AgIn4Pd2Sr (Immm) | r2SCAN | electronic DOS in a window of about ±0.2 eV centered on the Fermi energy 0.371 states/eV per atom
CdHg4La (P4/mmm), using the Mg4LaCd cell parameters | SCAN | electronic DOS in a window of about ±0.2 eV centered on the Fermi energy 0.449 states/eV per atom
GaRhRuZr (F-43m), shear strain of +1.12% between the [110] and [001] directions | PBEsol | electronic DOS in a window of about ±0.2 eV centered on the Fermi energy 0.099 states/eV per atom | strain energy 0.564 meV per atom | shear component of the stress tensor 1.067 GPa
Si2Zr (P6/mmm) | r2SCAN+rVV10 | electronic DOS in a window of about ±0.2 eV centered on the Fermi energy 0.476 states/eV per atom | average v_F 7.964 10⁵ m/s | structural energy difference relative to the Cmcm form 366.6 meV per atom